LiBH₃ (No. 12) | r²SCAN | 2p-projected electron count per B site in the occupied bands: 2.9 | B 2p-band center vs. VBM (occupied states): -2.32 eV | 1s-projected electron count per H site in the occupied bands: 1.0 | H 1s-band center vs. VBM (occupied states): -3.94 eV
Fe₅Co₂ (No. 2) | r²SCAN | 3d-projected electron count per Fe site in the occupied bands: 6.8 | iron 3d band centre (filled states only, Fermi level at zero): -2.54 eV | 3d-projected electron count per Co site in the occupied bands: 7.7 | cobalt 3d band centre (filled states only, Fermi level at zero): -2.89 eV
ScTa4Ru5 (P4/mmm) | r²SCAN | 3d-projected electron count per Sc site in the occupied bands: 1.8 | scandium 3d band centre (filled states only, Fermi level at zero): -2.76 eV | 5d-projected electron count per Ta site in the occupied bands: 3.8 | tantalum 5d band centre (filled states only, Fermi level at zero): -3.76 eV | 4d-projected electron count per Ru site in the occupied bands: 7.3 | ruthenium 4d band centre (filled states only, Fermi level at zero): -3.53 eV
Y₈Au₃Te₄Se (No. 166) | r²SCAN+rVV10 | 5p-projected electron count per Te site in the occupied bands: 4.6 | tellurium 5p band centre (filled states only, Fermi level at zero): -3.92 eV | 4p-projected electron count per Se site in the occupied bands: 4.6 | selenium 4p band centre (filled states only, Fermi level at zero): -4.60 eV
Zn₂BrCl₃ (No. 25) | r²SCAN+rVV10 | 3d-projected electron count per Zn site in the occupied bands: 10 | Zn 3d-band center vs. VBM (occupied states): -5.79 eV | 4p-projected electron count per Br site in the occupied bands: 5.6 | Br 4p-band center vs. VBM (occupied states): -1.81 eV | 3p-projected electron count per Cl site in the occupied bands: 5.6 | Cl 3p-band center vs. VBM (occupied states): -2.46 eV
BaZn₃Ga₂ (No. 12) | r²SCAN | 5p-projected electron count per Ba site in the occupied bands: 5.9 | barium 5p band centre (filled states only, Fermi level at zero): -13.68 eV | 3d-projected electron count per Zn site in the occupied bands: 10 | zinc 3d band centre (filled states only, Fermi level at zero): -7.55 eV | 4s-projected electron count per Ga site in the occupied bands: 1.6 | gallium 4s band centre (filled states only, Fermi level at zero): -6.17 eV
Sc₅AuSb₂ (No. 55) | r²SCAN | 5p-projected electron count per Sb site in the occupied bands: 4.0 | antimony 5p band centre (filled states only, Fermi level at zero): -3.43 eV
CuTi₃V₂(PO₄)₆ (No. 1) | r²SCAN+U | 3p-projected electron count per P site in the occupied bands: 1.0 | P 3p-band center vs. VBM (occupied states): -7.49 eV | 2p-projected electron count per O site in the occupied bands: 5.0 | O 2p-band center vs. VBM (occupied states): -5.27 eV
YO (No. 166) | r²SCAN | 4d-projected electron count per Y site in the occupied bands: 1.5 | yttrium 4d band centre (filled states only, Fermi level at zero): -3.74 eV | 2p-projected electron count per O site in the occupied bands: 4.9 | oxygen 2p band centre (filled states only, Fermi level at zero): -5.17 eV
Sc₁₂Co₆Sn (No. 204) | r²SCAN | 5p-projected electron count per Sn site in the occupied bands: 3.6 | tin 5p band centre (filled states only, Fermi level at zero): -2.40 eV
K₃AlSe₃ (No. 14) | r²SCAN+rVV10 | 3p-projected electron count per K site in the occupied bands: 6.0 | K 3p-band center vs. VBM (occupied states): -13.28 eV | 3p-projected electron count per Al site in the occupied bands: 1.8 | 4p-projected electron count per Se site in the occupied bands: 5.0 | Se 4p-band center vs. VBM (occupied states): -1.19 eV
Lu₃IrO₇ (No. 11) | r²SCAN | 2p-projected electron count per O site in the occupied bands: 4.9 | O 2p-band center vs. VBM (occupied states): -3.24 eV
Pd2CuAl (P4/mmm) | r²SCAN | 4d-projected electron count per Pd site in the occupied bands: 9.4 | palladium 4d band centre (filled states only, Fermi level at zero): -3.59 eV | 3d-projected electron count per Cu site in the occupied bands: 9.7 | copper 3d band centre (filled states only, Fermi level at zero): -2.69 eV | 3p-projected electron count per Al site in the occupied bands: 2.1 | aluminum 3p band centre (filled states only, Fermi level at zero): -4.40 eV
Sr₃LaPt₈ (No. 160) | r²SCAN | 5d-projected electron count per La site in the occupied bands: 2.3 | lanthanum 5d band centre (filled states only, Fermi level at zero): -3.30 eV | 4f-projected electron count per La site in the occupied bands: 0.2 | lanthanum 4f band centre (filled states only, Fermi level at zero): -2.58 eV | 5d-projected electron count per Pt site in the occupied bands: 9.1 | platinum 5d band centre (filled states only, Fermi level at zero): -3.27 eV
La₄BiAsTe₂ (No. 10) | r²SCAN+rVV10 | 5d-projected electron count per La site in the occupied bands: 2.1 | 4f-projected electron count per La site in the occupied bands: 0.2 | lanthanum 4f band centre (filled states only, Fermi level at zero): -2.06 eV | 6s-projected electron count per Bi site in the occupied bands: 1.5 | bismuth 6s band centre (filled states only, Fermi level at zero): -10.87 eV | 6p-projected electron count per Bi site in the occupied bands: 3.6
PaC (No. 225) | r²SCAN | 6d-projected electron count per Pa site in the occupied bands: 2.7 | 5f-projected electron count per Pa site in the occupied bands: 1.4 | protactinium 5f band centre (filled states only, Fermi level at zero): -1.45 eV | 2p-projected electron count per C site in the occupied bands: 2.9 | carbon 2p band centre (filled states only, Fermi level at zero): -2.23 eV
CsCuHgF₆ (No. 74) | r²SCAN | 2p-projected electron count per F site in the occupied bands: 5.7 | F 2p-band center vs. VBM (occupied states): -2.66 eV
AgNiTe₄ (No. 10) | r²SCAN+rVV10 | 5p-projected electron count per Te site in the occupied bands: 4.2 | tellurium 5p band centre (filled states only, Fermi level at zero): -3.39 eV
Sr₂Rh₄Sn₃As (No. 115) | r²SCAN | 4d-projected electron count per Rh site in the occupied bands: 8.5 | rhodium 4d band centre (filled states only, Fermi level at zero): -2.43 eV | 5s-projected electron count per Sn site in the occupied bands: 1.5 | tin 5s band centre (filled states only, Fermi level at zero): -7.89 eV | 5p-projected electron count per Sn site in the occupied bands: 2.8 | tin 5p band centre (filled states only, Fermi level at zero): -3.04 eV
Y₃NS₃ (No. 62) | r²SCAN | 4d-projected electron count per Y site in the occupied bands: 1.6 | Y 4d-band center vs. VBM (occupied states): -2.73 eV | 2p-projected electron count per N site in the occupied bands: 4.1 | N 2p-band center vs. VBM (occupied states): -1.17 eV | 3p-projected electron count per S site in the occupied bands: 4.8 | S 3p-band center vs. VBM (occupied states): -2.21 eV
KNbB₂O₆ (No. 31) | r²SCAN | 2p-projected electron count per O site in the occupied bands: 4.9 | O 2p-band center vs. VBM (occupied states): -2.59 eV
Ti₆Rh₂Al (No. 12) | r²SCAN | 3d-projected electron count per Ti site in the occupied bands: 2.9 | titanium 3d band centre (filled states only, Fermi level at zero): -1.42 eV | 4d-projected electron count per Rh site in the occupied bands: 8.3 | rhodium 4d band centre (filled states only, Fermi level at zero): -3.28 eV | 3p-projected electron count per Al site in the occupied bands: 2.5 | aluminum 3p band centre (filled states only, Fermi level at zero): -2.96 eV
HfRhPtAu (No. 119) | r²SCAN | 5d-projected electron count per Au site in the occupied bands: 9.6 | gold 5d band centre (filled states only, Fermi level at zero): -5.01 eV
Pb2SnGeS5 (Cmc21) | r²SCAN+rVV10 | 6s-projected electron count per Pb site in the occupied bands: 1.9 | lead 6s band centre (filled states only, Fermi level at zero): -7.39 eV | 6p-projected electron count per Pb site in the occupied bands: 1.5 | 5s-projected electron count per Sn site in the occupied bands: 1.8 | tin 5s band centre (filled states only, Fermi level at zero): -5.32 eV | 5p-projected electron count per Sn site in the occupied bands: 1.7
BaAg₂ZrF₈ (No. 10) | r²SCAN | 4d-projected electron count per Ag site in the occupied bands: 9.9 | Ag 4d-band center vs. VBM (occupied states): -0.94 eV | 5p-projected electron count per Ba site in the occupied bands: 5.9 | Ba 5p-band center vs. VBM (occupied states): -10.77 eV | 4d-projected electron count per Zr site in the occupied bands: 1.5 | Zr 4d-band center vs. VBM (occupied states): -5.50 eV
Zr₂AuC (No. 63) | r²SCAN | 4d-projected electron count per Zr site in the occupied bands: 2.9 | zirconium 4d band centre (filled states only, Fermi level at zero): -2.56 eV | 5d-projected electron count per Au site in the occupied bands: 9.6 | gold 5d band centre (filled states only, Fermi level at zero): -4.85 eV | 2p-projected electron count per C site in the occupied bands: 3.3 | carbon 2p band centre (filled states only, Fermi level at zero): -3.06 eV
K₂AgSbS₄ (No. 34) | r²SCAN+rVV10 | 3p-projected electron count per K site in the occupied bands: 6.0 | K 3p-band center vs. VBM (occupied states): -13.51 eV | 4d-projected electron count per Ag site in the occupied bands: 9.8 | Ag 4d-band center vs. VBM (occupied states): -3.20 eV | 5s-projected electron count per Sb site in the occupied bands: 1.4 | Sb 5s-band center vs. VBM (occupied states): -11.09 eV
Rb₆I₅Br (No. 12) | r²SCAN+rVV10 | 4p-projected electron count per Rb site in the occupied bands: 6.0 | Rb 4p-band center vs. VBM (occupied states): -9.35 eV | 5p-projected electron count per I site in the occupied bands: 5.8 | I 5p-band center vs. VBM (occupied states): -0.43 eV | 4p-projected electron count per Br site in the occupied bands: 5.8 | Br 4p-band center vs. VBM (occupied states): -0.92 eV
Rb3K3SnI8 (R-3m) | r²SCAN+rVV10 | 5p-projected electron count per Sn site in the occupied bands: 1.6 | 5p-projected electron count per I site in the occupied bands: 5.6 | I 5p-band center vs. VBM (occupied states): -1.43 eV
Au₆Zn₁₂Sn (No. 166) | r²SCAN | 5d-projected electron count per Au site in the occupied bands: 9.8 | gold 5d band centre (filled states only, Fermi level at zero): -5.12 eV | 3d-projected electron count per Zn site in the occupied bands: 10 | zinc 3d band centre (filled states only, Fermi level at zero): -7.60 eV | 5s-projected electron count per Sn site in the occupied bands: 1.9 | tin 5s band centre (filled states only, Fermi level at zero): -7.26 eV
Ni₂V₈O₁₅ (No. 15) | r²SCAN+U | 3d-projected electron count per Ni site in the occupied bands: 8.2 | nickel 3d band centre (filled states only, Fermi level at zero): -4.02 eV | 3d-projected electron count per V site in the occupied bands: 3.1 | vanadium 3d band centre (filled states only, Fermi level at zero): -3.11 eV | 2p-projected electron count per O site in the occupied bands: 5.0 | oxygen 2p band centre (filled states only, Fermi level at zero): -4.86 eV
Mg₂PbBi₂ (No. 164) | r²SCAN+rVV10 | 6s-projected electron count per Pb site in the occupied bands: 1.9 | Pb 6s-band center vs. VBM (occupied states): -7.84 eV | 6p-projected electron count per Pb site in the occupied bands: 1.9 | 6s-projected electron count per Bi site in the occupied bands: 1.8 | Bi 6s-band center vs. VBM (occupied states): -10.60 eV | 6p-projected electron count per Bi site in the occupied bands: 4.4